| compound | symmetry | case | functional | remark | calculated electronic band gap [eV] | experimental value |
|---|---|---|---|---|---|---|
| PtNi₃Al₄ | R3 | at p = 1.5 GPa | GGA-PBEsol | - | 0.00 | - |
| In₂Al₂PBi₃ | Pmm2 | - | PBE0 | - | 0.00 | - |
| TaW₂MoS₈ | P3m1 | uniaxial [11̄00] strain of +3% | LDA | - | 0.00 | - |
| phosphoric anhydride (P₂O₅) | Fdd2 | - | GGA-PBEsol | - | 5.45 | P2O5 (amorphous): optical gap 8.6 eV (UV absorption edge) |
| HfTi3O8 | C2/m | +0.75% uniaxial strain along [001] | GGA-PBE | - | 1.95 | - |
| GeSi2 | P-3m1 | +1.2% uniaxial strain along [1-100] | GW (G0W0@PBE) | doubtful: the k-points may have missed a band edge, or a crossing of bands | 0.94 | - |
| InAlN₂ | R3̄m | - | GW (G0W0@PBE) | - | 2.58 | Al0.5In0.5N (alloy, wurtzite, P63mc): optical gap 2.56 eV (film, sputtered on sapphire, degenerate n-type 10^20-10^21 cm-3, Burstein-Moss shifted) |
| Ga₂AlAs₂Sb | Cm | under +0.75% shear between [001] and [010] | HSE06@PBE | - | 0.69 | - |
| HfTaNbN₃ | I4mm | - | LAK | - | 0.00 | - |
| NaLuS2 | R-3m | +2.4% shear strain between [1-100] and [11-20] | HSE06@PBE | - | 3.35 | - |
| FeInO₃ | R32 | - | GGA-PBEsol | not the ground state; doubtful: the gap is so narrow that the bands may be crossed or inverted | 0.12 | - |
| Ga5AlN4P2 | P3m1 | -1.5% biaxial strain in the (0001) plane | GGA-PBE | - | 0.00 | - |
| Na₃LiS₄ | P3̄m1 | +1.2% (0001) biaxial strain | vdW-DF-cx | - | 1.41 | - |
| VW | Cmmm | - | revPBE | - | 0.00 | - |
| Ga₂CS | P3m1 | keeping the Al₂CS lattice | GGA-PBE | - | 1.13 | - |
| NbMoN₂ | P3̄m1 | +2% (101̄0) biaxial strain | LAK | - | 0.00 | - |